At the rev-vdW-DF2//r²SCAN+rVV10 level, the reaction Ru(tmm)(CO)3 → Ru(tmm)(CO)2* + CO* (Ru(tmm)(CO)3 = tricarbonyl(trimethylenemethane)ruthenium) at a full inhibitor layer of ethanol (bound by EtOH → C2H5O* + ½ H2; 5.7 per nm²), less one molecule per cell, on clean (0001) surface of ruthenium (1.57 nm² supercell) (remark: not checked against measurements; the inhibitors move aside, over an unknown barrier; the top may be a constrained point on the way into the layer) shows a transition-state energy relative to the separated reactants of 0.35 eV and an inhibitor-induced shift in transition-state energy (inhibited minus uninhibited surface, each at its best site) of 3.68 eV.
According to r²SCAN+rVV10, the reaction HfCp(NMe2)3 → C11H22HfN3* + H* (by C-H scission; HfCp(NMe2)3 = (cyclopentadienyl)tris(dimethylamido)hafnium) at a full inhibitor layer of bis(dimethylamino)dimethylsilane (bound by SiMe2(NMe2)2 → SiC4H12N* + C2H6N*; 1.3 per nm²), less one molecule per cell, on clean (110) surface of tungsten (1.48 nm² supercell) (remark: not checked against measurements; an unconfirmed saddle) has a transition-state energy relative to the separated reactants of -1.67 eV, an activation energy E_a referenced to the adsorbed state of 0.51 eV and an inhibitor-induced shift in transition-state energy (inhibited minus uninhibited surface, each at its best site) of 1.54 eV.
According to optB88-vdW//r²SCAN+rVV10, the reaction Si-H* + MoO2Cl2 → Si-Cl* + MoHO2Cl at a full inhibitor layer of butylphosphonic acid (bound by BuPO3H2 + H* → PC4H10O3* + H2; 5.1 per nm²), less one molecule per cell, on Si(100)-(2×1), with one H on each dimer atom (1.18 nm² cell) (remark: not checked against measurements; from a constrained structure, not a true saddle) has a transition-state energy relative to the separated reactants of 0.66 eV, an activation energy E_a referenced to the adsorbed state of 1.64 eV and an inhibitor-induced shift in transition-state energy (inhibited minus uninhibited surface, each at its best site) of 0.20 eV.
According to optB88-vdW//r²SCAN+rVV10, the reaction O-H* + MoO2Cl2 → O-MoO2Cl* + HCl at a full inhibitor layer of bis(dimethylamino)dimethylsilane (bound by SiMe2(NMe2)2 + H* → SiC4H12N* + C2H7N; 2.0 per nm²) on a-TiO2 with an OH site density of 4.1 sites/nm² (1.46 nm² supercell) (remark: not checked against measurements; one patch of a glass that a learned potential made) has a transition-state energy relative to the separated reactants of 0.03 eV, an activation energy E_a referenced to the adsorbed state of 1.21 eV, an inhibitor-induced shift in transition-state energy (inhibited minus uninhibited surface, each at its best site) of 0.81 eV, a ΔE_rxn (separated reactants → adsorbed products) of -0.45 eV and a reaction energy from the separated reactants to the separated products of -0.10 eV.